First-principles data

Tl2GeO3 (space group P63/m) by HISS → band gap calculated with HISS 3.62 eV, theoretical excess of the smallest direct bandgap over the fundamental bandgap at the HISS level 0.09 eV
Au2Zn (space group P-3m1), (01-11) slab by r2SCAN → surface energy per unit area 0.74 J/m^2
CaY4GaS4 (space group I4/m), (001) slab by r2SCAN → E_vac − EF 2.95 eV
Hf9Zr12N22 (space group P-3m1) by r2SCAN → enthalpy of formation -1.90 eV per atom
Sc4Fe3Co (space group P4/nmm) by r2SCAN → shear modulus μ 52 GPa, Young's modulus (Y) 130 GPa
Ti2SiB2 (space group Cmmm) by r2SCAN → density ρ 4.22 g/cm3, cohesive energy (E_coh) 6.11 eV per atom, density of states at the Fermi level 0.234 per eV per atom
Lu3AlO6 (space group Cmc2_1), (221) slab by r2SCAN (remark: may be polar) → surface energy per unit area 1.42 J/m^2
grossite calcium dialuminate, (100) slab by r2SCAN → surface energy per unit area 0.93 J/m^2